According to transition-state theory on RPBE, Ni/Ti(0001) (single adatom, 1.5% biaxial tensile strain) (remark: not checked against measurements; the adatom is metastable, as it's lower once it enters or rearranges the surface; the prefactor is assumed, and may be tenfold off) has a hopping rate per path in the easiest direction at 25 °C of 1.9e+10 s⁻¹, a hopping rate per path in the easiest direction at 100 °C of 7.6e+10 s⁻¹ and a hopping rate per path in the easiest direction at 250 °C of 4e+11 s⁻¹.
At the HSE06 on r²SCAN geometries level, an O atom (bonded to 3 In; 3.09 Å from the defect) at interstitial H (charge -1; as a hydroxyl; nearest metals In at 2.5 Å, In at 2.5 Å, In at 2.6 Å, In at 2.9 Å and In at 2.9 Å) in amorphous ternary oxide containing indium and zinc in a mole ratio of 5 to 1 (remark: such values missed their lab check; a learned potential made the glass; the structure isn't a minimum in HSE06; it may ionize in a larger cell; metals trap two of the electrons, and in HSE06 such forms are almost never as stable as charge +1; includes a lasting rearrangement of the glass) shows a NQCC C_Q for ¹⁷O of 5.65 MHz.
According to DFT-HSE06, Zr_{Hf}–N_{O} in monoclinic HfO2 (charge +2, spin 1/2, on the O site with 3 Hf at a mean 2.08 Å, about C1 symmetry, nucleus: Zr with 6 O at 2.04 to 2.28 Å and 1 N at 2.15 Å, part of the defect, 2.15 Å from the atom with the most spin) (remark: the isotropic part lacks core polarization) has a ⁹¹Zr anisotropic hyperfine coupling constant b (A∥ = a + 2b) of -1.02 MHz.
According to r²SCAN+rVV10, dicobalt hexacarbonyl tert-butylacetylene adsorbed on bare Ta(110) (coverage 0.81 per nm², intact) (remark: this method missed its lab check; partly dissociated, with a bond stretched by over 18%; at best metastable, as a reacted form is lower in r2SCAN+rVV10) has an E_ads (negative for stable adsorption) of -12.23 eV.
According to PBEsol on HSE06 geometries, La on Al's site next to La on Al's site in alpha-Al2O3 in R-3c (charge +1, spin 1/2, about C1 symmetry, nucleus: La with 10 O at 2.11 to 3.05 Å, part of the defect, 2.64 Å from the atom with the most spin) (remark: the isotropic part lacks core polarization) has a ¹³⁹La isotropic hyperfine coupling constant of -17.9 MHz and a b(¹³⁹La) (A∥ = a_iso + 2b) of 10.6 MHz.
According to DFT-r2SCAN, an In atom (neighbours O at 2.11, 2.24, 2.24, 2.33 and 2.38 Å; H at 1.76 Å; nearest metal Zn at 3.13 Å; 1.76 Å from the defect) at interstitial H (charge -1; as H on metal; nearest metals In at 1.8 Å, Zn at 2.7 Å, In at 2.9 Å, In at 3.3 Å and Ga at 3.3 Å) in non-crystalline In–Ga–Zn oxide with [In]:[Ga]:[Zn] = 10:1:1 (remark: such values missed their lab check, which had only other elements; a learned potential made the glass; the structure isn't a minimum in HSE06; usually not the lowest form at this charge) has a ¹¹⁵In quadrupole coupling C_Q (eQV_zz/h) of -326 MHz and an EFG asymmetry parameter η of 0.59.
According to DFT-r2SCAN, the I_{i} defect in RhSi in Pnma (most stable site, I takes a site of Si and pushes that atom out, I next to 6 Rh and 4 Si, host Si displaced off the lattice sites) has a lowest of the three local vibrational mode energies of I (host atoms fixed) of 20 meV, an I vibrational energy ħω (middle of three modes, frozen host lattice) of 23 meV and an energy of the highest of the three local vibrational modes of I in a frozen host lattice of 24 meV.
According to DFT-HSE06, the Ru_{i} defect in α-GaN (charge +1, spin 1/2, about Cs symmetry, nucleus: N with 4 Ga at 1.90 to 2.07 Å and 1 Ru at 2.33 Å, 2.33 Å from the atom with the most spin) (remark: this charge is never the stable one) has a ¹⁴N isotropic hyperfine coupling constant of 43.8 MHz, an axial part b of the ¹⁴N hyperfine interaction (A∥ = a_iso + 2b) of 3.48 MHz, a ¹⁴N nuclear quadrupole coupling constant of 0.66 MHz, an EFG asymmetry parameter η of 0.18, an atomic spin population (Voronoi partitioning) of 0.080 electrons and a PAW-sphere s spin population of the atom of 0.014 electrons.
At the DFT-PBEsol level, the band of the Si-Cl stretch of Cl bonded to Si (one mode per cell) at the reacting site before the step Cl* + H* → HCl(g) (at neighbouring atoms of two dimers in one row (Si-Cl and Sn-H)) on otherwise clean Si(001)-2×1 (2.4 nm² cell) shows a mean internuclear distance r of the bonds taking part in the stretch of 2.078 Å.
At the PBEsol on r²SCAN geometries level, Ta solute in Ni2Al3 in P-3m1 (rich limits set by the pure elements or spontaneous vacancies, ignoring other compounds) (remark: the same calculation in r2SCAN missed its lab check) shows an activation energy for Al-vacancy-mediated diffusion at equilibrium under Ni-rich conditions, referenced to the most stable site of 2.66 eV and an activation energy for Al-vacancy-mediated diffusion at equilibrium under Al-rich conditions, referenced to the most stable site of 3.69 eV.
According to DD-r²SCAN, the N_{O} defect in bixbyite In2O3 in Ia-3 (net spin 2 μB at charge +3 and 1 μB at charge +2) (remark: such values missed their lab check) has a Franck–Condon shift dFC in charge state +3, from the geometry of charge state +2 of 1.36 eV, a dimensionless Huang–Rhys coupling constant S for the defect relaxing in charge state +3 from its charge +2 geometry of 45, an effective mode energy in charge state +3, one-dimensional +3/+2 configuration coordinate of 28 meV, a Franck–Condon shift dFC in charge state +2, from the geometry of charge state +3 of 1.46 eV, a dimensionless Huang–Rhys coupling constant S for the defect relaxing in charge state +2 from its charge +3 geometry of 46 and an effective mode energy in charge state +2, one-dimensional +3/+2 configuration coordinate of 29 meV.
According to ωB97X-D3(BJ), gaseous CH3N(CH3)Si(N(CH3)2)(SiHF2)N(CH3)CH3 has a magnitude of the dipole moment of 3.45 D.
At the RPBE//rev-vdW-DF2 level, the reaction CH3C(O)O* → CH2C(O)O* + H* on Pt(111) (remark: not checked against measurements) shows a ΔrE for separately adsorbed species of 1.05 eV.
At the ωB97M-V/SMD//B3LYP-D4 level, the cleavage of the Si–O bond by aqueous F⁻ in the SiF3-OSi(OH)3 cluster model of SiO2 (2 further explicit waters, etchant at 1 mol/L, associative path) (remark: this method missed its lab check) shows a relative Gibbs energy of the post-reaction complex (25 °C, separated reactants as zero) of -48.5 kJ mol⁻¹.
According to DFT-HSE06, the Ir_{i} defect in cubic GaAs (in its lowest form at each charge) has a hydrostatic strain-induced shift in formation energy for charge state q = -1 at ΔV/V = -1.5%, with EF at the valence band maximum of 116 meV, a hydrostatic strain-induced shift in formation energy for charge state q = -1 at ΔV/V = +1.5%, with EF at the valence band maximum of -116 meV, an E_f(ε) − E_f(0) for charge state q = -1 with EF at the VBM, biaxial strain ε = -2% in the (001) plane, most favorable orientation of 30 meV, an E_f(ε) − E_f(0) for charge state q = -1 with EF at the VBM, biaxial strain ε = +2% in the (001) plane, most favorable orientation of -375 meV, a strain-induced shift in formation energy for the lowest-energy defect orientation, uniaxial stress along [110], -1% strain, q = -1, EF = E_VBM of -32 meV and a strain-induced shift in formation energy for the lowest-energy defect orientation, uniaxial stress along [110], +1% strain, q = -1, EF = E_VBM of -112 meV.
At the r²SCAN+rVV10 level, the reaction Si-H + CH3OH → Si-OCH3 + H2 of one molecule with one Si-H bond in a-Si:H supercell of composition H12Si108 (hydrogen atomic fraction 10%) (at one 1.5 Å bond picked as typical, with the attacked Si bonded to H at 1.50, Si at 2.38, Si at 2.39 and Si at 2.41 Å, and the leaving H to 1 Si, before the molecule comes) (remark: a learned potential made the glass) shows a QTAIM charge of the attacked Si center of 0.58 e and an AIM charge on the departing hydrogen atom of -0.64 e.
According to PBEsol ΔSCF on r²SCAN+rVV10 geometries, an N atom (bonded to 2 C and Ta, and to Si of the surface) of intact adsorbed Ta(NtBu)(NEt2)3 on bare (010) surface of NiSi (space group Pnma, b < a and b < c) (coverage 0.44 per nm²) (remark: not checked against measurements; the thin slab distorts; the surface is metastable, as it has a lower form) has a core-level N 1s binding-energy shift (relative to N bonded to 2 C and Ta in gaseous Ta(NtBu)(NEt2)3, after adding the adsorbate-free surface's work function) of 1.13 eV.
According to transition-state theory on RPBE-D3(0) on r²SCAN+rVV10 geometries, an individual F atom on an unsupported graphene layer without defects (remark: not checked against measurements; bonds of the sheet break open; the atom probably desorbs more easily than it passes; rough, by a factor of ten or more; no tunnelling) has a lg(k_cross/s⁻¹) for the barrier through the sheet (from the landing site, 25 °C) of -142.2 and a lg(k_cross/s⁻¹) for the barrier through the sheet (from the landing site, 400 °C) of -56.0.
According to DFT-PBEsol, Ti grain-boundary diffusion in the (20-21)[1-210] symmetric tilt GB of HCP Ru (remark: the same calculation in r2SCAN missed its lab check) has a Q along [1-210] (formation + migration) of 3.28 eV, a Q along [10-1-4] (formation + migration) of 4.79 eV, a minimum activation energy over directions, referenced to bulk diffusion of -2.05 eV and a minimum Qgb plus segregation energy, relative to lattice diffusion of -2.55 eV.
At the PBEsol on r²SCAN+rVV10 geometries level, defective BaZrO3 in the perovskite structure with 1 Ba vacancy and 2 Zr-site Ta per 8 f.u. (lowest arrangement found, stress-free, space group R-3m, pseudocubic axes a ≤ b ≤ c) (remark: not checked against measurements) shows an average tantalum Born charge along a of 7.38 e, a mean Born effective charge Z*bb of Ta of 7.38 e, an average Born effective charge of Ta along the c axis of 7.38 e, an average oxygen Born charge along a of -2.99 e, a mean Born effective charge Z*bb of O of -2.99 e and an average Born effective charge of O along the c axis of -2.99 e.
At the DFT-r2SCAN level, NbAl3 in I4/mmm (D022 structure, under a constant hydrostatic tension of 2 GPa, in tension along [001], other stresses relaxed, stress and strain counted from the hydrostatic state) shows a Nb-Al bond length (most elongated bond of this type) under a tensile strain of 0% of 2.889 Å, a Nb-Al bond length (most elongated bond of this type) under a tensile strain of 1% of 2.904 Å, a Nb-Al bond length (most elongated bond of this type) under a tensile strain of 2.5% of 2.926 Å, a Nb-Al bond length (most elongated bond of this type) under a tensile strain of 5% of 2.964 Å, a Nb-Al bond length (most elongated bond of this type) under a tensile strain of 7.5% of 3.004 Å and a Nb-Al bond length (most elongated bond of this type) under a tensile strain of 10% of 3.044 Å.
According to PBE0-D3(BJ)/SMD//B3LYP-D4, aqueous-phase Si–N bond breaking by HCl in silicon nitride modeled by the Si(NHSiH3)2F-NHSiH3 cluster (3 further explicit waters, etchant at 1 mol/L, its parts already together, associative path) (remark: this method missed its lab check; the change with temperature is unreliable; ωB97M-V's Si-N barriers are far below those from measured etch rates) has a log10 of the Eyring rate constant per bond (s⁻¹) at 80 °C and 1 M preassociated etchant of 2.9.
At the r²SCAN ΔSCF level, Si_{C}–Si_{C} in 4H-SiC in P6_3mc (4H polytype, charge 0, on the C site with 4 Si at 1.89 Å and the C site with 4 Si at 1.88 to 1.90 Å, atom: C with 4 Si at 1.86 to 1.89 Å, 5.4 Å from the defect) (remark: such values missed their lab check) shows a C 1s XPS chemical shift vs. the equivalent site in the defect-free crystal of -0.13 eV, a C 1s core-level shift with respect to the site-averaged pristine bulk value of -0.10 eV, an initial-state C 1s binding-energy shift with respect to the corresponding site in the pristine crystal of -0.16 eV and a final-state contribution to the C 1s core-level shift relative to the same site in the perfect crystal of 0.03 eV.
At the RPBE//r²SCAN+rVV10 level, the etch step (*Ge)SiH(OH)2 + HF(g) + H2O(g) → *GeH + H2O(g) + SiHF(OH)2(g) (HF breaking the last Si-Ge back bond, with H2O as the proton's relay) on H-Ge(111) surface with each top Ge atom singly terminated (1.25 nm² cell) (remark: r2SCAN+rVV10 missed its lab check on barriers) shows a ΔE‡ relative to the adsorbed reactants of 1.16 eV, an ETS (relative to separated reactants) of 0.54 eV and an activation energy of the reverse reaction starting from the adsorbed products of 1.99 eV.